- ordered TiNi2Al0.5Ga0.5 (#123): LDA (remark: doubtful: it relaxed to a cell whose proportions differ from the given one's by over 8%) enthalpy of formation -0.49 eV per atom
- In6P4AsSb (#156): PET-OMat-S (machine-learned potential) enthalpy of formation -0.18 eV per atom
- BaAg2SnSe4 (I-42m): r²SCAN enthalpy of formation -0.86 eV per atom
- Na2Se5 (#12): r²SCAN enthalpy of formation -0.56 eV per atom
- Ce2CoRuSi2 (P-4m2): mBEEF (remark: doubtful: it includes the strain energy of another functional's geometry) enthalpy of formation -0.71 eV per atom
- Ga4Al3NSb6 (#160): GGA-PBEsol enthalpy of formation 0.01 eV per atom
- Pb4SnSTe4 (R-3m): r²SCAN enthalpy of formation -0.48 eV per atom
- Mg2ZnAl (P4mm): r²SCAN enthalpy of formation 0.02 eV per atom
- Ir2NiSn (#123): SevenNet-0 (machine-learned potential) enthalpy of formation -0.03 eV per atom
- Ti5Co6Cu (Immm): LDA (remark: doubtful: it includes the strain energy of another functional's geometry) enthalpy of formation -0.41 eV per atom
- Ga8N2AsP3Sb2 (#5): r²SCAN enthalpy of formation -0.33 eV per atom
- Y4Co2Sn5 (C2/m): HSE (remark: doubtful: it includes the strain energy of another functional's geometry) enthalpy of formation -0.57 eV per atom
- C4H5NO4S (#2): HSE06+D3(BJ) enthalpy of formation -0.52 eV per atom
- VRe (#74): r²SCAN enthalpy of formation -0.40 eV per atom
- HfPdAu (#107): BEEF-vdW enthalpy of formation -0.71 eV per atom
- ordered MgS0.5Te0.5 (#1): r²SCAN enthalpy of formation -1.31 eV per atom
- HgGeSe (P21/m): r²SCAN (remark: doubtful: it relaxed to a cell whose proportions differ from the given one's by over 8%) enthalpy of formation -0.10 eV per atom
- Pt4Te (#114): LDA (remark: doubtful: it includes the strain energy of another functional's geometry) enthalpy of formation 0.19 eV per atom
- Ta3SnC4 (#6): HSE (remark: doubtful: it includes the strain energy of another functional's geometry) enthalpy of formation 0.54 eV per atom
- LuScSe2 (#164): HSE (remark: doubtful: it includes the strain energy of another functional's geometry) enthalpy of formation -1.76 eV per atom
- InCrGaF6 (#5): AM05 (remark: doubtful: it includes the strain energy of another functional's geometry) enthalpy of formation -2.24 eV per atom
- Pb4SnSe2Te3 (#44): WC (remark: doubtful: it includes the strain energy of another functional's geometry) enthalpy of formation -0.45 eV per atom
- In5GaAl2N4Sb4 (Pm): GGA-PBEsol enthalpy of formation 0.10 eV per atom
- CuPdSn6 (#148): SevenNet-l3i5 (machine-learned potential) enthalpy of formation -0.08 eV per atom